TiRhPdGa (space group F-43m), on the lattice of MnRhPdGa
functional: HSE06
density of states within about 0.2 eV of the Fermi level: 0.552 states/eV per atom
mean Fermi velocity: 4.475 10⁵ m/s

Mn2Ni3 intermetallic (space group No. 166), -1.2% (10-10) biaxial strain
functional: PBEsol
spin polarisation near the Fermi level: -29.93 %
mean in-plane stress, positive in tension: -5.887 GPa

NiPdHg2 (space group P4/mmm)
functional: AM05
calculated band gap: 0.0 eV

hafnium tantalum vanadium carbide (Hf2TaV3C4) (space group No. 164)
functional: mBEEF
magnetic moment: 0.3 μB/atom